Calculations on the O_F defect in Rb2NbF6 (P-3m1) (on 1 of 18 sublattice sites) with DFT (r2SCAN) (remark: doubtful: the cells may differ in a second way, such as a distortion that only some of them made, so their differences needn't come from the stated change) yield a substitution energy of -1.0 eV.
With DFT-PBEsol, we obtain for the Pt_In defect in indium(III) antimonide-I (on 1 of 16 sublattice sites) (remark: doubtful) a substitution energy of 0.6 eV.
With PET-OMat-S (machine-learned potential), we obtain for B substituting for C in Mg2Rh6C (Fm-3m) (1 in 4) a substitution energy of -0.7 eV.
Calculations on the Rh_Al defect in 3R-copper(I) aluminate (on 1 of 7 sublattice sites) with r2SCAN+D3(BJ)-ATM yield a substitution energy of 6.0 eV.
Calculations on Bi substituting for Cu in Cu2ZnSnS4 (I-42m) (1 in 10) with PET-OMat-S+D3(BJ) (machine-learned potential) yield a substitution energy of 2.3 eV.
Calculations on the Ga_Zn defect (site 1 of 2) in Au10Zn2Bi (P-1) (on 1 of 4 sublattice sites) with rev-vdW-DF2 (remark: doubtful: it includes the strain energy of another functional's geometry) yield a substitution energy of 0.1 eV.
With r2SCAN+rVV10, we obtain for Mn substituting for Ti in TiTa2Nb5C4 (P3m1) (1 in 4) (remark: doubtful: it includes the strain energy of another functional's geometry) a substitution energy of 1.2 eV.
With PET-OMat-S (machine-learned potential), we obtain for the Cl_Br defect (next to 1 Fe) in Cs3FeBr5 (I4/mcm) (on 1 of 20 sublattice sites) a substitution energy of -0.5 eV.
Calculations on B substituting for C (next to 4 Si) in Ge3Si11C2 (P1) (1 in 4) with DFT (r2SCAN) yield a substitution energy of -0.9 eV.
With DFT (r2SCAN), we obtain for the Sn_In defect (next to 3 Cu, 3 In and 8 Ni) in Ni5Cu3In4 (P3m1) (on 1 of 12 sublattice sites) a substitution energy of 0.0 eV.
With DFT (r2SCAN), we obtain for the Mg_Sn defect in NaCl-type tin monotelluride (on 1 of 16 sublattice sites) a substitution energy of -1.3 eV.
With DFT (r2SCAN), we obtain for the P_C defect in HfRu3C (Pm-3m) (on 1 of 8 sublattice sites) a substitution energy of 1.1 eV.